Simulation summary

Calculations on intermetallic BaRhGa in #129 with MACE-MPA-0 (machine-learned potential) (remark: doubtful: it relaxed to a cell whose proportions differ from the given one's by over 8%; without LO-TO splitting) yield a highest Γ-point phonon frequency of 209 cm-1.

Calculations on intermetallic La2Ni in #140 with PET-OMat-S (machine-learned potential) yield a c44 of 6.80 GPa, a polycrystalline Poisson's ratio ν (Hill average) of 0.384, a polycrystalline longitudinal sound velocity of 2.851 km s⁻¹, a v_t (polycrystal) of 1.239 km s⁻¹ and a θ_D from the mean sound velocity of 139.5 K.

Calculations on calcium indium gallium oxide (Ca6InGaO2) in #225 with MACE-MPA-0 (machine-learned potential) (remark: doubtful: the cell and its end members may not have kept one structure) yield an energy relative to the composition-weighted average of Ca3InO and Ca3GaO in their Pm-3m forms of 3.521 meV/atom.

With PET-MAD-S 1.6+D3(BJ) (machine-learned potential), we obtain for LaH2Br in R-3m (remark: without LO-TO splitting) a highest Γ-point phonon frequency of 1088 cm-1.

With DFT-PBEsol, we obtain for Nb2Ta2CN3 in P3m1 (on the lattice of Nb2Mo2CN3) a ρ_ab (phonon-limited, 300 K) of 33.77 μΩ-cm, a c-axis electron-phonon resistivity at 300 K of 276.5 μΩ-cm, a dimensionless electron–phonon coupling λ_el-ph of 0.859 and an electron MFP at 300 K of 2.956 nm.

With DFT-r2SCAN, we obtain for Ga5As4Sb in #119 a calculated VBM–CBM gap of 0.56 eV.

With B3PW91, we obtain for α-PbO (+3% equibiaxial strain in (110)) a calculated VBM–CBM gap of 2.60 eV. Measurements on unstrained PbO (tetragonal, P4/nmm) find a band gap of 1.9 eV (indirect).

Calculations on Sr2SBr2 in #166 with HSE06+D3 yield a cell volume per atom of 33.1 Å3/atom.

With r2SCAN+rVV10, we obtain for Co3Ag2Cu3 in P3m1 a density of states N(E) averaged over approximately E_F ± 0.2 eV of 0.483 states/eV per atom, a spin polarization near the Fermi level of -41.92 % and a maximum local spin moment of 2.000 μB.

Calculations on barium ruthenium arsenide (BaRuAs) in #129 (+1% equibiaxial strain in (001)) with DFT-r2SCAN yield a cell volume per atom of 29.6 Å3/atom.

With r2SCAN+SOC, we obtain for Pd4Au in C2/m a cell volume per atom of 15.4 Å3/atom.

Calculations on RuPt in I41/amd with DFT-PBEsol yield an in-plane ρλ product of 4.863 10⁻¹⁶ Ω m² and a c-axis resistivity–mean free path product of 9.011 10⁻¹⁶ Ω m².

Calculations on intermetallic LaPt4Ag in #187 with PET-MAD-S 1.6 (machine-learned potential) yield a lowest zone-center optical phonon frequency (negative if imaginary) of 27.51 cm-1.

With WC, we obtain for chalcopyrite ZnGeN2 a calculated direct gap E_g,dir of 1.608 eV. Experimentally, ZnGeN2 (Pna21) has a band gap of 3.4 eV (vapor-liquid-solid grown, photoluminescence).

Calculations on Pb2Zn3CdO6 in C2 with PBEsol+D3(BJ) yield an average electron effective mass of 1.00 mₑ.

Calculations on intermetallic Sn3Pb5 in #215 with revTPSS yield a density of states N(E) averaged over approximately E_F ± 0.4 eV of 0.228 states/eV per atom and a ΔH_mix from the Fd-3m end members Sn and Pb of 34.98 meV/atom.

Calculations on AgAl2S3I in #8 with DFT-HSE06 (remark: doubtful: it includes the strain energy of another functional's geometry) yield a formation energy per atom of -0.95 eV per atom.

Calculations on iron gallium silicide (FeGa2Si) in #194 (-3.6% equibiaxial strain in (0001)) with DFT-HSE06 (remark: without LO-TO splitting) yield a highest Γ-point phonon frequency of 463 cm-1.

With DFT-r2SCAN, we obtain for cesium rubidium tungsten chloride (Cs2RbWCl6) in #225 a density of states N(E) averaged over approximately E_F ± 0.2 eV of 1.429 states/eV per atom.

With DFT-r2SCAN, we obtain for Cs2TeBr4I2 in #139 a formation energy per atom of -1.28 eV per atom.

With DFT-PBEsol, we obtain for lanthanum gallium zinc germanide (La2GaZn2Ge) in #187 a bulk modulus of 71 GPa.

With DFT-HSE06, we obtain for Cs2KMoBrF5 in I4mm (-3% biaxial strain in the (001) plane) (remark: without LO-TO splitting) a highest Γ-point phonon frequency of 485 cm-1.

With DFT-HSE06, we obtain for intermetallic YRhPt in #74 a density of states N(E) averaged over approximately E_F ± 0.2 eV of 0.690 states/eV per atom.

Calculations on AuAsO4 in #15 with DFT-r2SCAN yield a formation energy per atom of -0.81 eV per atom.